LDA run on infinite-layer NiLaO2, -2.4% biaxial strain in the (001) plane finished: lowest optical-branch frequency at the BZ center (negative for an imaginary mode) = 95.68 1/cm
r2SCAN run on Al3MgBa (F222) finished: cell volume per atom = 25 A^3/atom
vdW-DF3-opt1 run on PbCdCu2Te4 (I-42m) (remark: doubtful: it includes the strain energy of another functional's geometry) finished: E_f = -0.1 eV atom⁻¹
rVV10 run on GaPtLaAl2 (I4mm) finished: cell volume per atom = 21 A^3/atom